Calculated properties

formula, case, theory, remark, result
bare Mo(110) surface, "Al atom (in C4H10AlO; bonded to O and C, and to 2 Mo of the surface) of reacted AlMe2(OiPr) (split into C4H10AlO (on Mo) and CH3 (on Mo)), coverage 0.89 per nm²", PBEsol ΔSCF on r2SCAN+rVV10 geometries, not checked against measurements; other products may be lower, "core-level Al 2p3/2 binding-energy shift (relative to Al bonded to O and 2 C in gaseous AlMe2(OiPr), after adding the adsorbate-free surface's work function) -2.03 eV"
bare Rh(111) surface, "Al atom (bonded to 3 Cl, and to 3 Rh of the surface) of intact adsorbed AlCl3, coverage 1.01 per nm²", RPBE ΔSCF on r2SCAN+rVV10 geometries, "not checked against measurements; at best metastable, as a reacted form is lower", "core-level Al 2p3/2 binding-energy shift (relative to Al bonded to 3 Cl in gaseous AlCl3, after adding the adsorbate-free surface's work function) -3.88 eV"
bare alpha-Al2O3 (0001), "surface Al atom (bonded to 3 O, and to F of the adsorbate; 0.2 Å above the adsorbate-free surface's top heavy atom) beside intact adsorbed octafluorocyclobutane, coverage 0.73 per nm²", PBEsol ΔSCF on r2SCAN+rVV10 geometries, "its lab check passed, but had no case like this", core-level Al 2p3/2 binding-energy shift (relative to the substrate's own line) 0.46 eV
bare NiAl(110), "surface Al atom (bonded to 6 Ni and 4 Al, and to Cl of the adsorbate; 0.1 Å above the adsorbate-free surface's top heavy atom; one of 3 alike) beside reacted GeCl4 (split into Cl3Ge (on Al and Ni) and Cl (on Al and Ni)), coverage 1.08 per nm²", r2SCAN ΔSCF on r2SCAN+rVV10 geometries, "its lab check passed, but had no case like this; other products may be lower", core-level Al 2p3/2 binding-energy shift (relative to the substrate's own line) 0.40 eV; initial-state part of the Al 2p3/2 shift (relative to the substrate's own line) 0.62 eV; final-state (screening) part of the Al 2p3/2 shift (relative to the substrate's own line) -0.22 eV